{"compound": "clean Cu(111) single-crystal surface", "system": "ordered monolayer of the thiol C10H5F17S (R-SH → RS* + ½ H2, R = 1H,1H,2H,2H-perfluorodecyl)", "method": "r2SCAN+rVV10 on rev-vdW-DF2 geometries", "remark": "this kind of calculation missed its lab check; without the metal adatoms that real thiolates bind", "optimal packing density among 2.6, 3.04 and 3.64 (lowest energy per molecule) [molecules/nm²]": 3.04}
{"compound": "Si3Ge (P-4m2) with Sn on 2.08% of the Si sites (7.5×10²⁰ cm⁻³)", "system": "ordered alloy, periodic array of neutral dopants, site beside 2 Si and 2 Ge, at the undoped r2SCAN lattice, site symmetry mm2, no spin-orbit coupling", "method": "LAK on r2SCAN geometries", "remark": "not checked against measurements; another form is close in energy, and other methods may prefer it", "conduction band velocity normalized to the undoped band's at the level one electron per dopant would reach (corrected for the dopant array's band folding)": 0.99, "spectral weight of the unfolded conduction band at the hypothetical E_F for n = N_dopant [%]": 99, "Sn character of the conduction band at the Fermi level corresponding to one electron per dopant [%]": 2.0, "projected weight of the undoped conduction band on the atom to be replaced, at the level one electron per dopant would reach [%]": 1.5}
{"compound": "oxygen vacancy (V_O) in amorphous indium gallium zinc oxide with In:Ga:Zn = 3:1:2", "system": "N = 168 atoms, sample 2, E_F − E_CBM = 0, with respect to ½O₂", "method": "r2SCAN", "remark": "a learned potential made the glass; not checked against measurements", "defect formation energy at the lowest-energy site, q = +2 [eV]": 1.33, "defect formation energy at the lowest-energy site, q = 0 [eV]": 2.51}
{"compound": "Ge", "system": "substitutional Mn dopant (Mn_Ge), μ_tot(q = 0) = 3 μB, μ_tot(q = -1) = 4 μB", "method": "HISS", "remark": "may be a broken-symmetry spin state", "generalized coordinate change ΔQ, charge states 0/-1 [amu^½ Å]": 1.84, "peak atomic displacement for the 0/-1 charge-state pair [angstrom]": 0.08}
{"compound": "amorphous indium gallium zinc oxide with an atomic ratio of In:Ga:Zn = 2:2:1", "system": "Ga atom (bonded to 5 O at 1.84 to 2.31 Å), quenched, defect-free, sample ID 3", "method": "LAK on r2SCAN geometries", "remark": "such values missed their lab check; a learned potential made the glass", "C_Q(⁷¹Ga) [MHz]": -23.8}
{"compound": "CH3CHO adsorbed on Ni-terminated δ-Ni2Si(100) (axes b < a < c)", "method": "rev-vdW-DF2", "remark": "this method missed its lab check on binding energies", "adsorption Gibbs free energy ΔG_ads(T, p) at T = 200 °C and p = 10 Pa, harmonic approximation [eV]": 0.28, "adsorption Gibbs free energy ΔG_ads(T, p) at T = 300 °C and p = 10 Pa, harmonic approximation [eV]": 0.53, "adsorption Gibbs free energy ΔG_ads(T, p) at T = 400 °C and p = 10 Pa, harmonic approximation [eV]": 0.77}
{"compound": "gas-phase reaction Zr(NMe2)3(NEtMe) → Zr(NHMe)(NMe2)3 + C2H4", "method": "CCSD(T)//PBE0-D3(BJ)", "remark": "not checked against measurements", "enthalpy of reaction at 298 K [kJ mol⁻¹]": 86.3}
{"compound": "H-elimination step cyclo[CH(O)CHCHCHCHCH]* → cyclo[CCH(O)CHCHCHCH]* + H* on an Ru(101̄1) slab", "method": "harmonic transition-state theory on RPBE//rev-vdW-DF2", "log10(k_1/s⁻¹), forward step, T = 200 °C": 7.0, "log10(k_1/s⁻¹), forward step, T = 300 °C": 8.1, "log10(k_1/s⁻¹), forward step, T = 400 °C": 8.8, "log₁₀(k_−1/s⁻¹), reverse step, per site with θ = 1 for each reacting adsorbate, T = 300 °C": 8.0}
{"compound": "a-Al₂O₃ with F coverage of 7.2 nm⁻²", "system": "C atom (bonded to H, 2 C and Co; one of 5 alike) of intact adsorbed CoCp(CO)2, adsorbate coverage of 0.90 per nm²", "method": "r2SCAN ΔSCF on r2SCAN+rVV10 geometries", "remark": "not checked against measurements; one small patch, and a learned potential made the glass; the surface is metastable, as it has a lower form; a bond of the surface opens", "core-level C 1s binding-energy shift (relative to C bonded to H, 2 C and Co in gaseous CoCp(CO)2) [eV]": 0.10, "initial-state part of the C 1s shift (relative to C bonded to H, 2 C and Co in gaseous CoCp(CO)2) [eV]": 0.82, "final-state (screening) part of the C 1s shift (relative to C bonded to H, 2 C and Co in gaseous CoCp(CO)2) [eV]": -0.72}
{"compound": "gas-phase dissociative ionization e⁻ + GeH2Et2 → GeHEt2 + H⁺ + 2 e⁻", "method": "ωB97M-V//ωB97X-D3(BJ)", "remark": "not checked against measurements", "thermochemical onset at 0 K [eV]": 17.04}
{"compound": "cleavage of the Ge-H bond in GeH(GeH₃)₂-H (Ge cluster model) by aqueous OH⁻", "system": "direct reaction in 1 M etchant without forming an adduct, 3 extra explicit solvent waters", "method": "ωB97M-V/SMD//B3LYP-D4", "remark": "this method missed its lab check; the change with temperature is unreliable; rough, as its top isn't a saddle; ωB97M-V's barriers for Ge and SiGe are far above those from measured etch rates", "Gibbs energy of activation at 80 °C taken as the largest increase from the reactants or any preceding minimum [kJ mol⁻¹]": 131.0, "lg(k/s⁻¹) per bond from Eyring theory at 80 °C and c(etchant) = 1 mol/L": -6.5}
{"compound": "gas-phase reaction Hf(N(CH3)2)4 → Hf(CH3NCH2)(N(CH3)2)2 + HN(CH3)2", "method": "ωB97M-V//PBE0-D3(BJ)", "remark": "this method missed its lab check on main-group barriers; the saddle lies below the separated products", "ΔH‡ at 298 K for one step [kJ mol⁻¹]": 159.3}
{"compound": "the reaction chd* → cyclo[CH2CHCHCHCHCH]* + H* on Mo/N-terminated β-Mo2N(001)", "system": "chd: 1,3-cyclohexadiene", "method": "optB88-vdW//rev-vdW-DF2", "remark": "the same calculation in rev-vdW-DF2 missed its lab check", "intrinsic activation energy of the surface step, from the adsorbed reactant [eV]": 0.62, "energy of the activated complex relative to the reactant in the gas phase [eV]": -2.03}
{"compound": "Rh on free-standing pristine 1L 1H-MoS₂ under +6% biaxial strain (tensile)", "system": "at its landing site", "method": "r2SCAN+rVV10", "QTAIM charge of Rh [e]": 0.22, "Hirshfeld magnetic moment of Rh [Bohr magnetons]": 0.27, "net spin moment [Bohr magnetons]": 1, "shortest Rh–S distance d_min [angstrom]": 2.26, "shortest Rh–Mo distance d_min [angstrom]": 2.61}
{"compound": "4H-SiC", "system": "S replacing Si (S_Si), at a cubic (k) Si lattice site, total spin moment 0 μB in the +2 charge state and 1 μB in the +1 charge state", "method": "r2SCAN + one-dimensional multiphonon theory with HSE06 coupling", "remark": "the same atoms are lower as another defect; the carrier changes its orbital on the way; from an extrapolated curve; such values missed their lab check badly, and real capture can be far faster", "σ_n(T = 300 K) for direct multiphonon capture of an electron at a defect of charge +2 [cm²]": 7.8e-14}
{"compound": "the reaction MoO3* → MoO2* + O* on Mo(111)", "method": "harmonic transition-state theory on optB88-vdW//rev-vdW-DF2", "remark": "the same calculation in rev-vdW-DF2 missed its lab check on barriers", "log10(k_1/s⁻¹), forward step, T = 200 °C": 4.8, "log10(k_1/s⁻¹), forward step, T = 300 °C": 6.2, "log10(k_1/s⁻¹), forward step, T = 400 °C": 7.3, "log₁₀(k_−1/s⁻¹), reverse step, per site with θ = 1 for each reacting adsorbate, T = 300 °C": 9.3, "log₁₀ of the surface reaction probability per collision from the gas phase at 300 °C": 0.0}
{"compound": "monoclinic (P21/c) ZrO2 with Gd on 12.5% of the cation sites and compensating vacancies on 3.12% of the O sites", "system": "stress-free, one quasi-random Zr28Gd4O62 cell", "method": "r2SCAN+rVV10", "ρ [g/cm^3]": 6.041, "effective polar phonon wavenumber [cm-1]": 334}
{"compound": "polar orthorhombic (space group No. 29) ZrO₂ co-substituted with Gd (12.5% of cation sites) and Ti (6.25% of cation sites) plus compensating O-site vacancies (3.12% of O sites)", "system": "unstressed, one Zr₂₆Gd₄Ti₂O₆₂ SQS, +P to −P along the lowest unconstrained path located, 32 f.u. switched", "method": "r2SCAN", "remark": "not checked against measurements; the polar phase is strongly distorted", "activation barrier for ferroelectric switching [meV per formula unit]": 72.1}
{"compound": "Sc-doped polar orthorhombic Hf₀.₅Zr₀.₅O₂ (Pca2₁) with Sc on 6.25% of cation sites and charge-compensating vacancies on 1.56% of O sites", "system": "(001) thin film, in-plane biaxial strain +1%, one Hf₁₅Zr₁₅Sc₂O₆₃ quasirandom supercell, homogeneous ferroelectric switching along the polar/spacer layer-exchange path", "method": "HSE06 on r2SCAN+rVV10 geometries", "calculated E_g (at the transition state) [eV]": 5.07}
{"compound": "freestanding (001)-oriented tetragonal HfO₂ (P42/nmc) thin film with a thickness of 6 cation layers", "system": "indexed with a = 3.6 Å, b = 3.6 Å, c = 5.2 Å, 2 × (O → 2 F) per 25 Å² surface cell on each side", "method": "HSE06 on r2SCAN+rVV10 geometries", "remark": "not checked against measurements; it may have no barrier to the lower form; only metastable; the k-mesh can miss a band edge", "average bulk-based EA of the two surfaces [eV]": 3.28}
{"compound": "gaseous NiCl2(thf)", "system": "thf: tetrahydrofuran", "method": "r2SCAN-D4//PBE0-D3(BJ)", "energy of the broken-symmetry singlet relative to the triplet [kJ mol⁻¹]": 57.7}
{"compound": "gas-phase reaction SiMe3(NHMe) → SiMe3 + NHMe", "method": "a collision-limit estimate on CCSD(T)//PBE0-D3(BJ)", "remark": "not checked against measurements", "upper bound on log10(k∞/s⁻¹) at 200 °C": -28.0, "upper bound on log10(k∞/s⁻¹) at 300 °C": -19.9, "upper bound on log10(k∞/s⁻¹) at 400 °C": -14.1}
{"compound": "pseudomorphic Cu on V(100)", "method": "r2SCAN+rVV10", "ε_∥ vs. own fcc (100) (+ tensile, − compressive) [%]": 18.2, "ε_xx = ε_yy relative to bcc (100) at equal atomic volume (positive = tension) [%]": 5.3}
{"compound": "vacancy-compensated Mg-doped wurtzite Al₀.₇₅Sc₀.₂₅N (Mg on 12.5% of cation sites, vacancies on 4.17% of N sites)", "system": "unstressed, one Al₃₀Sc₁₂Mg₆N₄₆ SQS, +P to −P along the lowest unconstrained path located, 48 f.u. switched", "method": "r2SCAN+rVV10", "remark": "not checked against measurements", "activation barrier for ferroelectric switching [meV per formula unit]": 34.0}